Relaxed structures from a DFT study of these cases:
- an O vacancy with 2 N in place of 2 O beside it near the interface of SiO2 on the polar faces of GaN
- an O vacancy near the interface of SiO2 on the polar faces of GaN

They can include metastable forms and reference structures, such as a clean host or a free molecule. Learned potentials proposed many of the starting structures, and made any amorphous part.

A periodic cell (Ga79H6N77O70Si33, charge -4), relaxed in r2SCAN:
265
Lattice="11.4786 0 0 -0.4415 11.4701 0 0.483 -0.349 25.1699" pbc="T T T"
N 2.319 8.889 0.397
N 8.483 7.246 0.495
N 4.624 11.162 0.581
N 9.408 4.222 0.675
N 6.274 4.92 0.716
N 3.248 5.772 0.7
N 0.139 6.517 0.71
N 5.436 8.062 0.668
N 1.916 0.503 0.825
N 1.038 3.509 0.838
N 10.742 9.609 0.811
N 7.752 10.403 0.817
N 10.346 1.227 0.889
N 7.232 1.967 0.871
N 4.142 2.762 0.948
Ga 4.091 9.395 1.22
Ga 8.043 5.474 1.272
Ga 1.906 7.107 1.273
Ga 10.284 7.782 1.273
Ga 7.226 8.594 1.336
Ga 1.063 10.128 1.335
Ga 6.788 0.158 1.393
Ga 3.748 0.922 1.363
Ga 9.01 2.474 1.442
Ga 2.793 4.038 1.444
Ga 11.149 4.779 1.377
Ga 5.027 6.248 1.37
Ga 0.595 1.744 1.51
Ga 5.914 3.228 1.52
Ga 9.486 10.928 1.501
N 8.105 5.541 3.244
N 1.936 7.098 3.239
N 10.292 7.825 3.246
N 4.129 9.366 3.204
N 6.798 0.168 3.335
N 3.716 0.935 3.32
N 11.188 4.77 3.319
N 5.028 6.305 3.298
N 7.233 8.584 3.272
N 1.06 10.12 3.28
N 0.625 1.723 3.415
N 9.001 2.482 3.376
N 5.915 3.237 3.421
N 2.805 4.028 3.363
N 9.461 10.891 3.408
Ga 0.164 6.573 3.932
Ga 5.455 8.102 3.939
Ga 2.39 8.865 3.95
Ga 1.953 0.422 3.997
Ga 10.334 1.211 4.049
Ga 7.242 1.948 4.023
Ga 4.127 2.725 4.005
Ga 1.04 3.519 4.021
Ga 9.419 4.283 3.984
Ga 6.361 5.049 3.985
Ga 3.257 5.827 3.961
Ga 8.55 7.307 3.958
Ga 10.784 9.59 3.984
Ga 7.684 10.36 3.994
Ga 4.587 11.125 3.97
N 1.946 0.427 5.934
N 7.245 1.964 5.943
N 4.133 2.74 5.932
N 1.048 3.506 5.94
N 9.431 4.282 5.92
N 6.367 5.058 5.915
N 3.284 5.823 5.894
N 0.19 6.574 5.889
N 8.566 7.319 5.909
N 5.488 8.104 5.893
N 2.409 8.883 5.896
N 10.804 9.613 5.925
N 7.707 10.365 5.928
N 4.603 11.14 5.91
N 10.349 1.201 5.973
Ga 5.915 3.269 6.548
Ga 1.969 7.104 6.548
Ga 6.82 0.165 6.577
Ga 3.71 0.939 6.577
Ga 0.643 1.713 6.623
Ga 9.02 2.484 6.586
Ga 2.812 4.047 6.558
Ga 11.202 4.786 6.566
Ga 8.12 5.548 6.62
Ga 5.048 6.329 6.587
Ga 10.332 7.844 6.575
Ga 7.25 8.597 6.611
Ga 4.173 9.366 6.601
Ga 1.078 10.123 6.635
Ga 9.472 10.874 6.621
N 6.85 0.171 8.491
N 3.713 0.955 8.504
N 9.03 2.469 8.498
N 5.907 3.294 8.464
N 2.798 4.073 8.476
N 11.202 4.781 8.495
N 5.064 6.335 8.53
N 2.008 7.129 8.472
N 10.335 7.855 8.511
N 4.213 9.381 8.544
N 0.67 1.718 8.563
N 8.114 5.535 8.572
N 7.272 8.601 8.556
N 1.099 10.131 8.597
N 9.5 10.872 8.555
Ga 0.235 6.587 9.046
Ga 7.23 1.982 9.091
Ga 4.122 2.78 9.056
Ga 10.361 1.198 9.211
Ga 1.06 3.527 9.191
Ga 9.446 4.228 9.195
Ga 6.332 5.037 9.24
Ga 3.292 5.832 9.18
Ga 8.589 7.324 9.217
Ga 4.647 11.197 9.171
Ga 1.981 0.446 9.284
Ga 5.521 8.095 9.252
Ga 2.466 8.88 9.255
Ga 10.808 9.611 9.288
Ga 7.734 10.397 9.276
N 4.055 2.828 10.935
N 0.316 6.588 10.911
N 7.16 2.038 10.95
N 10.383 1.203 11.104
N 9.44 4.188 11.132
N 3.321 5.835 11.088
N 4.68 11.296 11.073
N 1.029 3.562 11.155
N 6.281 5.02 11.249
N 8.617 7.271 11.179
N 5.565 8.082 11.225
N 2.593 8.896 11.214
N 7.786 10.37 11.182
N 2.007 0.454 11.323
N 10.878 9.529 11.263
Ga 5.811 3.154 11.629
Ga 11.19 4.887 11.628
Ga 3.83 1.082 11.706
Ga 10.44 7.671 11.686
Ga 8.915 2.354 11.803
Ga 2.815 4.078 11.774
Ga 8.099 5.46 11.758
Ga 2.015 7.081 11.803
Ga 4.431 9.55 11.752
Ga 0.585 1.761 11.859
Ga 7.351 8.609 11.873
Ga 1.178 10.062 11.909
Ga 7.016 0.302 12.007
Ga 4.986 6.34 11.956
Ga 9.567 10.898 12.081
O 10.698 6.02 13.109
N 8.172 1.369 13.239
O 4.903 1.907 13.167
O 5.729 10.439 13.233
H 2.896 4.007 13.297
H 1.792 6.838 13.294
O 8.203 5.28 13.555
O 7.318 8.488 13.732
O 1.253 9.556 13.676
O 4.717 6.376 13.802
Si 9.329 0.502 14.158
Si 9.643 5.479 14.229
Si 6.733 9.835 14.41
Si 4.927 2.249 14.755
O 5.984 3.498 14.856
O 10.116 4.109 14.894
Si 2.185 9.346 14.947
O 7.959 10.787 14.902
O 3.272 10.565 14.962
N 10.425 1.352 15.06
Si 3.835 6.553 15.135
O 3.018 7.956 15.068
O 3.487 2.722 15.329
O 2.773 5.311 15.329
O 9.616 6.683 15.331
O 5.407 0.962 15.63
O 0.922 3.26 15.559
Si 10.799 2.826 15.664
O 5.71 9.801 15.697
Si 2.398 3.812 15.853
Si 4.532 10.889 15.925
O 7.308 5.669 16.047
Si 6.714 4.142 16.139
O 1.337 9.456 16.311
Si 8.448 6.788 16.412
O 4.715 6.612 16.561
O 8.018 8.347 16.62
O 7.818 3.101 16.658
O 10.295 9.78 16.83
O 10.312 3.029 17.287
O 5.562 4.246 17.291
Si 8.802 9.531 17.413
O 2.5 3.911 17.463
Si 0.287 9.529 17.488
O 4.049 10.739 17.468
O 7.822 10.794 17.654
Si 5.199 5.728 17.848
Si 8.825 2.989 17.923
O 9.039 6.382 17.868
O 0.353 8.128 18.332
O 0.713 10.751 18.494
O 6.531 6.183 18.723
O 8.499 1.649 18.779
Si 2.604 4.712 18.835
O 3.971 5.593 18.896
O 9.181 9.087 18.945
Si 4.704 -0.221 18.977
Si 7.831 0.196 18.956
O 8.415 4.179 18.988
Si 8.1 5.77 19.03
O 6.239 0.249 19.139
O 1.35 5.719 19.062
O 3.803 1.109 19.216
Si 0.9 7.199 19.536
O 2.643 3.545 19.946
Si 1.014 -0.267 20.049
O 3.852 10.022 19.982
O 2.222 7.894 20.169
Si 2.973 2.008 20.283
Si 9.255 9.982 20.293
O 7.951 10.933 20.304
O 1.53 1.236 20.378
O 8.567 6.406 20.446
O 10.498 11.01 20.436
O 11.181 7.011 20.636
Si 2.735 9.256 20.886
O 1.445 10.227 20.991
Si 9.704 7.233 21.255
O 9.364 8.815 21.389
O 3.916 2.146 21.591
O 5.321 0.029 22.323
O 3.19 8.856 22.393
Si 4.824 1.489 22.752
O 9.636 6.72 22.809
O 5.731 8.987 23.37
O 6.065 2.264 23.456
O 4.922 4.48 23.488
O 11.081 4.619 23.508
O 2.344 5.106 23.533
O 1.08 7.7 23.514
O 9.827 2.253 23.581
O 8.375 4.396 23.593
O 6.993 6.597 23.639
O 7.811 -0.231 23.748
O 1.145 1.211 23.697
O 4.311 6.929 23.777
Si 2.287 8.722 23.763
O 8.354 8.67 23.8
O 1.722 10.256 23.809
Ga 5.617 10.729 23.777
O 9.935 10.683 23.776
O 3.708 1.117 23.926
Ga 0.768 5.934 23.936
Si 8.544 7.086 23.943
Si 9.814 3.79 24.029
Ga 6.614 4.015 23.952
Ga 10.886 0.917 24.104
Si 3.796 5.412 24.085
Si 5.756 7.596 24.078
Si 2.343 0.323 24.248
Si 8.474 10.204 24.224
H 7.697 1.582 25.015
H 1.528 3.108 24.986
H 11.171 9.367 24.964
H 4.681 2.431 25.103

A periodic cell (Ga79H6N77O70Si33, charge -3, net moment 1 μB), relaxed in r2SCAN:
265
Lattice="11.4786 0 0 -0.4415 11.4701 0 0.483 -0.349 25.1699" pbc="T T T"
N 2.32 8.903 0.407
N 8.482 7.259 0.501
N 4.622 11.175 0.587
N 9.407 4.236 0.682
N 6.274 4.935 0.725
N 3.246 5.787 0.705
N 0.139 6.532 0.713
N 5.434 8.075 0.674
N 1.914 0.517 0.831
N 1.037 3.523 0.841
N 10.738 9.622 0.815
N 7.75 10.416 0.825
N 10.343 1.241 0.893
N 7.228 1.981 0.878
N 4.141 2.777 0.953
Ga 4.092 9.408 1.221
Ga 8.041 5.488 1.274
Ga 1.904 7.12 1.272
Ga 10.281 7.795 1.271
Ga 7.224 8.608 1.336
Ga 1.059 10.143 1.331
Ga 6.786 0.172 1.394
Ga 3.746 0.937 1.361
Ga 9.008 2.487 1.442
Ga 2.791 4.051 1.443
Ga 11.147 4.793 1.375
Ga 5.025 6.261 1.371
Ga 0.592 1.758 1.508
Ga 5.912 3.242 1.523
Ga 9.483 10.942 1.501
N 8.1 5.553 3.249
N 1.932 7.109 3.241
N 10.288 7.837 3.247
N 4.125 9.378 3.208
N 6.794 0.18 3.339
N 3.713 0.948 3.323
N 11.183 4.783 3.32
N 5.025 6.317 3.302
N 7.228 8.596 3.275
N 1.056 10.132 3.28
N 0.621 1.736 3.416
N 8.995 2.495 3.38
N 5.911 3.249 3.427
N 2.802 4.039 3.364
N 9.457 10.904 3.411
Ga 0.159 6.585 3.926
Ga 5.451 8.113 3.936
Ga 2.386 8.877 3.946
Ga 1.949 0.435 3.989
Ga 10.329 1.224 4.045
Ga 7.237 1.96 4.023
Ga 4.124 2.738 4.005
Ga 1.036 3.532 4.015
Ga 9.414 4.295 3.982
Ga 6.356 5.059 3.986
Ga 3.253 5.837 3.958
Ga 8.546 7.319 3.955
Ga 10.78 9.602 3.977
Ga 7.678 10.372 3.991
Ga 4.583 11.137 3.968
N 1.942 0.438 5.929
N 7.237 1.975 5.947
N 4.129 2.751 5.936
N 1.043 3.519 5.935
N 9.423 4.293 5.921
N 6.36 5.067 5.92
N 3.278 5.832 5.893
N 0.181 6.585 5.886
N 8.558 7.331 5.909
N 5.48 8.114 5.894
N 2.402 8.893 5.895
N 10.797 9.623 5.92
N 7.697 10.377 5.93
N 4.598 11.151 5.913
N 10.341 1.214 5.973
Ga 1.961 7.111 6.537
Ga 6.812 0.179 6.577
Ga 3.704 0.951 6.573
Ga 0.641 1.726 6.608
Ga 9.009 2.497 6.581
Ga 5.91 3.278 6.553
Ga 2.805 4.057 6.555
Ga 11.197 4.796 6.558
Ga 8.111 5.56 6.615
Ga 5.039 6.338 6.583
Ga 10.323 7.855 6.567
Ga 7.242 8.607 6.602
Ga 4.166 9.376 6.594
Ga 1.07 10.137 6.622
Ga 9.465 10.885 6.606
N 6.84 0.184 8.5
N 3.707 0.964 8.502
N 0.668 1.73 8.547
N 9.014 2.484 8.499
N 5.904 3.298 8.477
N 2.79 4.081 8.475
N 11.195 4.789 8.488
N 5.055 6.341 8.531
N 1.996 7.131 8.462
N 10.324 7.865 8.508
N 4.2 9.388 8.544
N 9.491 10.88 8.545
N 8.104 5.549 8.572
N 7.261 8.611 8.555
N 1.085 10.144 8.587
Ga 0.223 6.595 9.036
Ga 7.222 1.991 9.111
Ga 4.112 2.789 9.055
Ga 10.362 1.215 9.168
Ga 1.051 3.534 9.19
Ga 9.44 4.247 9.18
Ga 6.324 5.047 9.241
Ga 3.281 5.838 9.177
Ga 8.578 7.334 9.215
Ga 5.511 8.099 9.24
Ga 2.441 8.882 9.225
Ga 7.724 10.403 9.248
Ga 4.633 11.206 9.163
Ga 1.972 0.459 9.276
Ga 10.8 9.618 9.27
N 4.047 2.833 10.935
N 0.297 6.605 10.902
N 7.158 2.038 10.992
N 10.383 1.224 11.061
N 1.016 3.568 11.143
N 9.434 4.21 11.122
N 3.307 5.843 11.087
N 4.671 11.287 11.079
N 8.597 7.288 11.182
N 5.548 8.096 11.229
N 2.548 8.895 11.183
N 7.781 10.384 11.17
N 2.013 0.457 11.291
N 6.273 5.029 11.253
N 10.855 9.552 11.269
Ga 5.792 3.17 11.644
Ga 11.19 4.9 11.62
Ga 3.824 1.09 11.701
Ga 10.422 7.68 11.688
Ga 4.352 9.527 11.669
Ga 8.948 2.388 11.754
Ga 2.795 4.082 11.77
Ga 8.089 5.475 11.765
Ga 1.994 7.084 11.795
Ga 0.592 1.76 11.924
Ga 7.331 8.621 11.878
Ga 1.167 10.089 11.903
Ga 9.531 10.964 11.92
Ga 7.002 0.296 11.989
Ga 4.97 6.343 11.959
O 10.687 6.04 13.099
N 8.324 1.314 13.185
O 4.931 1.946 13.168
H 2.877 4.009 13.293
H 1.77 6.873 13.289
O 5.815 10.556 13.274
O 8.21 5.271 13.559
O 7.338 8.534 13.736
O 1.275 9.618 13.672
O 4.722 6.389 13.801
Si 9.645 5.502 14.235
Si 9.264 0.672 14.404
Si 6.776 9.883 14.422
Si 4.939 2.291 14.763
O 6.013 3.525 14.87
O 10.139 4.134 14.897
Si 2.208 9.389 14.944
O 8.064 10.783 14.919
O 3.025 7.989 15.036
O 3.314 10.59 14.959
Si 3.837 6.584 15.131
N 10.361 1.409 15.329
O 3.497 2.763 15.329
O 2.771 5.345 15.323
O 9.619 6.708 15.33
O 5.432 1.004 15.631
O 0.933 3.29 15.619
O 5.766 9.863 15.714
Si 10.809 2.926 15.784
Si 2.417 3.853 15.877
Si 4.561 10.929 15.934
O 7.309 5.723 16.042
Si 6.722 4.196 16.156
O 1.364 9.497 16.309
Si 8.46 6.827 16.424
O 4.709 6.66 16.556
O 8.051 8.391 16.632
O 7.835 3.167 16.687
O 10.328 9.811 16.843
O 5.565 4.308 17.298
O 10.316 3.205 17.377
Si 8.839 9.568 17.437
O 2.542 3.961 17.48
Si 0.322 9.563 17.497
O 4.075 10.781 17.472
O 7.868 10.844 17.664
Si 5.2 5.792 17.853
O 9.043 6.402 17.876
Si 8.816 3.073 17.98
O 0.382 8.159 18.331
O 0.75 10.783 18.502
O 6.53 6.267 18.715
O 8.521 1.703 18.792
Si 2.627 4.759 18.857
O 3.982 5.659 18.91
Si 4.732 -0.187 18.987
Si 7.863 0.243 18.968
O 8.359 4.238 19.045
O 9.209 9.124 18.967
O 6.27 0.28 19.138
O 1.364 5.753 19.082
Si 8.087 5.839 19.052
O 3.836 1.145 19.229
Si 0.915 7.236 19.549
O 2.682 3.588 19.959
O 3.879 10.051 19.985
Si 1.046 -0.223 20.054
O 2.233 7.935 20.184
Si 3.001 2.047 20.292
Si 9.285 10.029 20.312
O 7.983 10.983 20.315
O 1.554 1.283 20.372
O 10.53 11.055 20.44
O 8.56 6.487 20.455
O 11.187 7.053 20.64
Si 2.758 9.296 20.895
O 1.48 10.281 21.004
Si 9.716 7.286 21.268
O 9.394 8.87 21.416
O 3.931 2.178 21.608
O 5.332 0.052 22.326
O 3.204 8.891 22.405
Si 4.831 1.508 22.764
O 9.643 6.748 22.814
O 5.733 9.002 23.38
O 6.066 2.279 23.484
O 4.927 4.5 23.493
O 11.082 4.633 23.516
O 2.345 5.112 23.541
O 1.093 7.709 23.514
O 9.821 2.268 23.591
O 8.377 4.422 23.604
O 6.992 6.609 23.645
O 1.144 1.226 23.705
O 7.811 -0.213 23.762
O 4.306 6.947 23.784
Si 2.293 8.738 23.766
O 8.347 8.682 23.811
O 1.712 10.264 23.824
Ga 5.618 10.744 23.779
O 9.934 10.696 23.787
O 3.71 1.121 23.932
Ga 0.771 5.947 23.936
Si 8.543 7.098 23.946
Si 9.814 3.806 24.034
Ga 6.617 4.034 23.956
Ga 10.884 0.932 24.104
Si 3.796 5.427 24.087
Si 5.755 7.609 24.082
Si 8.472 10.217 24.23
Si 2.342 0.335 24.252
H 7.691 1.596 25.022
H 1.527 3.122 24.988
H 11.167 9.383 24.968
H 4.686 2.447 25.108

A periodic cell (Ga79H6N77O70Si33, charge -3, net moment 1 μB), relaxed in r2SCAN:
265
Lattice="11.4786 0 0 -0.4415 11.4701 0 0.483 -0.349 25.1699" pbc="T T T"
N 2.311 8.864 0.392
N 8.471 7.219 0.486
N 4.612 11.133 0.572
N 9.396 4.198 0.663
N 6.266 4.895 0.71
N 3.239 5.747 0.687
N 0.13 6.494 0.691
N 5.424 8.033 0.657
N 1.905 0.479 0.817
N 1.028 3.485 0.822
N 10.726 9.582 0.797
N 7.738 10.376 0.812
N 10.333 1.203 0.876
N 7.218 1.941 0.863
N 4.132 2.737 0.935
Ga 10.271 7.754 1.249
Ga 4.082 9.367 1.206
Ga 3.737 0.898 1.344
Ga 8.032 5.448 1.259
Ga 1.895 7.08 1.255
Ga 7.213 8.568 1.32
Ga 1.048 10.103 1.31
Ga 6.774 0.132 1.378
Ga 8.996 2.449 1.424
Ga 2.784 4.011 1.423
Ga 11.138 4.755 1.353
Ga 5.016 6.22 1.357
Ga 0.582 1.721 1.489
Ga 5.901 3.202 1.508
Ga 9.472 10.904 1.483
N 8.086 5.509 3.235
N 1.919 7.064 3.224
N 10.273 7.793 3.224
N 4.112 9.334 3.194
N 6.779 0.139 3.323
N 3.705 0.906 3.306
N 2.796 3.994 3.344
N 11.169 4.741 3.297
N 5.015 6.27 3.288
N 7.214 8.552 3.261
N 1.044 10.087 3.257
N 0.61 1.695 3.397
N 8.98 2.453 3.362
N 5.9 3.206 3.411
N 9.442 10.862 3.394
Ga 3.241 5.791 3.94
Ga 0.143 6.542 3.906
Ga 8.533 7.274 3.937
Ga 5.436 8.066 3.918
Ga 2.371 8.832 3.928
Ga 10.766 9.556 3.948
Ga 1.94 0.39 3.961
Ga 10.315 1.185 4.022
Ga 7.223 1.917 4.007
Ga 4.116 2.694 3.994
Ga 1.027 3.495 3.988
Ga 9.402 4.253 3.965
Ga 6.345 5.012 3.979
Ga 7.661 10.331 3.972
Ga 4.57 11.093 3.954
N 1.935 0.389 5.896
N 7.222 1.927 5.931
N 4.126 2.703 5.928
N 1.036 3.486 5.904
N 9.409 4.248 5.903
N 6.347 5.01 5.918
N 3.264 5.784 5.874
N 0.158 6.542 5.866
N 8.543 7.281 5.893
N 5.458 8.062 5.878
N 2.38 8.845 5.88
N 10.778 9.572 5.887
N 7.671 10.332 5.913
N 4.584 11.1 5.903
N 10.328 1.175 5.951
Ga 2.798 4.008 6.541
Ga 11.183 4.75 6.539
Ga 1.938 7.055 6.511
Ga 6.793 0.142 6.57
Ga 3.69 0.902 6.558
Ga 0.643 1.69 6.558
Ga 8.988 2.455 6.562
Ga 5.906 3.222 6.568
Ga 8.099 5.511 6.609
Ga 5.023 6.282 6.568
Ga 10.305 7.812 6.556
Ga 7.222 8.553 6.57
Ga 4.144 9.325 6.575
Ga 1.043 10.096 6.593
Ga 9.45 10.836 6.559
N 1.963 7.063 8.434
N 6.811 0.151 8.507
N 3.698 0.911 8.486
N 0.689 1.698 8.474
N 8.992 2.444 8.48
N 5.917 3.226 8.508
N 2.796 4.026 8.457
N 11.179 4.742 8.466
N 5.041 6.278 8.518
N 10.297 7.828 8.506
N 7.232 8.547 8.521
N 4.163 9.328 8.537
N 9.463 10.829 8.489
N 8.091 5.497 8.57
N 1.036 10.104 8.556
Ga 0.19 6.543 9.027
Ga 10.385 1.179 9.057
Ga 4.106 2.732 9.054
Ga 4.599 11.149 9.143
Ga 7.24 1.938 9.175
Ga 1.046 3.486 9.181
Ga 9.437 4.197 9.173
Ga 6.312 4.99 9.248
Ga 3.261 5.783 9.161
Ga 8.554 7.281 9.208
Ga 5.489 8.034 9.209
Ga 2.369 8.821 9.162
Ga 7.699 10.34 9.164
Ga 1.949 0.422 9.266
Ga 10.759 9.591 9.262
N 10.469 1.186 10.896
N 4.065 2.765 10.933
N 0.237 6.586 10.895
N 7.223 1.949 11.129
N 1.029 3.562 11.101
N 9.432 4.153 11.122
N 3.289 5.805 11.069
N 2.416 8.82 11.112
N 7.724 10.314 11.08
N 4.635 11.174 11.098
N 2.031 0.391 11.233
N 8.553 7.238 11.186
N 5.502 8.043 11.217
N 6.263 4.96 11.264
N 10.752 9.575 11.329
Ga 4.182 9.385 11.52
Ga 11.194 4.85 11.618
Ga 3.789 1.034 11.707
Ga 9.111 2.288 11.726
Ga 5.788 3.103 11.698
Ga 10.373 7.662 11.694
Ga 9.42 11.055 11.74
Ga 6.906 0.151 11.817
Ga 2.783 4.029 11.752
Ga 8.082 5.406 11.773
Ga 1.941 7.017 11.772
Ga 7.288 8.58 11.852
Ga 1.112 10.091 11.885
Ga 4.944 6.276 11.956
Ga 0.612 1.74 12.136
N 9.044 0.894 13.064
O 10.682 5.977 13.11
O 4.919 1.967 13.195
H 2.918 4.016 13.274
H 1.754 6.853 13.277
O 6.06 10.989 13.467
O 8.205 5.224 13.571
O 7.327 8.689 13.694
O 1.311 9.648 13.655
O 4.731 6.367 13.801
Si 9.636 5.479 14.255
Si 6.898 10.043 14.463
Si 9.437 0.67 14.652
Si 4.919 2.322 14.79
O 6.023 3.534 14.904
Si 2.243 9.416 14.927
O 3.374 10.594 14.949
O 10.096 4.131 14.984
O 3.042 8.008 14.996
Si 3.84 6.602 15.123
O 8.28 10.736 15.08
O 3.474 2.807 15.333
O 2.757 5.383 15.332
O 9.6 6.721 15.316
O 5.402 1.063 15.696
N 10.339 1.466 15.694
O 0.914 3.375 15.749
O 5.854 9.953 15.725
Si 2.423 3.902 15.916
Si 4.6 10.962 15.943
Si 10.805 3.027 15.963
O 7.303 5.752 16.048
Si 6.717 4.227 16.191
O 1.396 9.527 16.294
Si 8.466 6.841 16.439
O 4.7 6.7 16.553
O 8.078 8.407 16.661
O 7.829 3.21 16.752
O 10.361 9.828 16.844
O 5.558 4.361 17.324
Si 8.867 9.602 17.442
O 10.294 3.388 17.526
O 2.622 4.006 17.509
Si 0.357 9.571 17.489
O 4.109 10.772 17.477
O 7.903 10.88 17.704
Si 5.195 5.854 17.861
O 9.044 6.388 17.885
Si 8.784 3.142 18.07
O 0.41 8.153 18.301
O 0.787 10.777 18.509
O 6.523 6.355 18.707
O 8.523 1.747 18.849
Si 2.665 4.797 18.89
O 3.996 5.731 18.94
Si 4.757 -0.183 18.99
Si 7.887 0.273 19.005
O 9.248 9.157 18.975
O 8.267 4.286 19.129
O 1.38 5.761 19.108
Si 8.06 5.894 19.073
O 6.291 0.29 19.16
O 3.858 1.151 19.222
Si 0.921 7.25 19.544
Si 1.076 -0.197 20.05
O 2.739 3.615 19.979
O 3.902 10.054 19.986
O 2.222 7.97 20.186
O 1.569 1.32 20.339
Si 3.027 2.062 20.282
Si 9.318 10.058 20.323
O 8.014 11.007 20.346
O 10.562 11.086 20.443
O 8.538 6.564 20.461
O 11.182 7.069 20.621
Si 2.773 9.317 20.899
O 1.52 10.334 21.018
Si 9.724 7.316 21.27
O 9.434 8.904 21.434
O 3.944 2.159 21.61
O 5.338 0.021 22.311
O 3.21 8.889 22.406
Si 4.833 1.472 22.76
O 9.651 6.739 22.803
O 5.729 8.963 23.362
O 6.062 2.242 23.491
O 4.925 4.466 23.474
O 11.072 4.599 23.496
O 2.339 5.066 23.523
O 1.101 7.665 23.485
O 9.811 2.233 23.572
O 8.372 4.394 23.584
O 6.985 6.571 23.628
O 1.135 1.19 23.689
O 7.801 -0.248 23.752
O 4.296 6.91 23.765
O 8.331 8.646 23.8
Si 2.287 8.704 23.754
O 1.679 10.22 23.823
Ga 5.611 10.703 23.764
O 9.924 10.66 23.778
O 3.704 1.068 23.915
Ga 6.613 4.001 23.943
Ga 0.767 5.908 23.914
Si 8.536 7.062 23.931
Si 9.806 3.771 24.015
Ga 10.874 0.897 24.087
Si 3.79 5.388 24.068
Si 5.747 7.57 24.064
Si 2.329 0.293 24.236
Si 8.461 10.18 24.218
H 7.677 1.557 25.007
H 1.52 3.083 24.969
H 11.155 9.347 24.95
H 4.682 2.408 25.09
